Simulation summary

Ge2STe (space group P21/m), (010) surface, 8.0 Å film by HISS -> VBM depth below vacuum 5.19 eV
monoclinic TiSnPtS$_6$ (space group Cm, no. 8), nanosheet, 2 monolayers by DFT-HSE06 (remark: doubtful) -> VBM depth below vacuum 6.73 eV
rhombohedral BaMoF$_6$ (space group R-3m, no. 166), (11-20)-oriented surface, 7.5 Å thick layer by r2SCAN+D3(BJ)-ATM -> VBM depth below vacuum 5.63 eV
Ga2SnTe (space group I-42d), (110) surface, 8.7 Å film by HISS+SOC -> VBM depth below vacuum 4.87 eV
Ca2MoN3 (space group P-1), (001) surface, 11.8 Å film by DFT-r2SCAN -> VBM depth below vacuum 4.37 eV
orthorhombic Cs$_2$AgCl (space group Cmcm, no. 63), (001)-oriented surface, 14.6 Å thick layer by DFT-HSE06 -> VBM depth below vacuum 1.83 eV
KAuCl2 (space group P63/mmc), (11-20) face, 9.9 Å thick film by WC -> VBM depth below vacuum 5.79 eV
Rb2HfF6 (space group P-3m1), (11-20) surface, 12.2 Å film by N12-SX -> VBM depth below vacuum 9.67 eV
rhombohedral Y$_2$ScAlO$_6$ (space group R-3, no. 148), (11-20)-oriented surface, 10.9 Å thick layer by DFT-PBEsol -> VBM depth below vacuum 6.01 eV
triclinic Bi$_3$Sb$_3$S$_2$Te$_7$ (space group P1, no. 1), nanosheet, number of layers: 1 by rVV10 (remark: doubtful) -> VBM depth below vacuum 5.33 eV
orthorhombic ordered Hg$_{0.5}$Zn$_{0.5}$S$_{0.5}$Se$_{0.5}$ (space group P222$_1$, no. 17), (110)-oriented surface, 12.2 Å thick layer by HLE17 -> VBM depth below vacuum 7.13 eV
monoclinic ordered Mg$_{0.25}$Zn$_{0.75}$O (space group P2$_1$/m, no. 11), (010)-oriented surface, 4.5 Å thick layer by r2SCAN+D3(BJ) -> VBM depth below vacuum 4.63 eV